Calculated properties

At the r2SCAN level, NiAu2 [Cmcm] shows a reflectance at 589 nm of 62.56 %, an index of refraction n for 589 nm light of 2.634, an extinction coefficient k at 589 nm of 3.865 and an extinction coefficient k at 193 nm of 1.600. At the PBEsol level, KCrOsO6 [P312] (remark: doubtful) shows a reflectance at 589 nm of 18.32 %, an index of refraction n for 589 nm light of 2.406, an extinction coefficient k at 589 nm of 0.427, an index of refraction n for 193 nm light of 1.595 and an extinction coefficient k at 193 nm of 0.725. At the r2SCAN level, Zr2TiPd2Ni2As4 [Pm] (ε_biax = -3% in the (001) plane) shows a reflectance at 589 nm of 53.35 %, an index of refraction n for 589 nm light of 3.511, an extinction coefficient k at 589 nm of 3.123, an index of refraction n for 193 nm light of 1.918 and an extinction coefficient k at 193 nm of 2.037. According to rev-vdW-DF2, Al2NP [R3m] (ε_biax = +0.8% in the (10-10) plane) has a reflectance at 589 nm of 24.90 %, an index of refraction n for 589 nm light of 2.982, an extinction coefficient k at 589 nm of 0.163, an index of refraction n for 193 nm light of 2.214 and an extinction coefficient k at 193 nm of 2.136. At the PBEsol level, AuCu2GaS4 [I-42m] (ε_biax = +2% in the (001) plane) shows a reflectance at 589 nm of 5.923 %, an index of refraction n for 589 nm light of 1.588, an extinction coefficient k at 589 nm of 0.232, an index of refraction n for 193 nm light of 2.203 and an extinction coefficient k at 193 nm of 1.437. At the PBEsol level, Ba3In2O6 [I4/mmm] (-2.4% biaxial strain in the (001) plane, other dimensions held) (remark: doubtful) shows a reflectance at 589 nm of 15.12 %. According to PBEsol, TaTi3C2Ge2 [Pmm2] (-1.6% uniaxial strain along [001]) has a reflectance at 589 nm of 50.19 %, an index of refraction n for 589 nm light of 3.812, an extinction coefficient k at 589 nm of 2.730, an index of refraction n for 193 nm light of 1.611 and an extinction coefficient k at 193 nm of 2.552. Measurements on GeSe (Pnma) find a refractive index of 4.25 (at 589 nm). At the rev-vdW-DF2 level, GeSe [I4/mmm] shows a reflectance at 589 nm of 66.32 %, an index of refraction n for 589 nm light of 4.220, an extinction coefficient k at 589 nm of 4.782, an index of refraction n for 193 nm light of 1.144 and an extinction coefficient k at 193 nm of 1.093.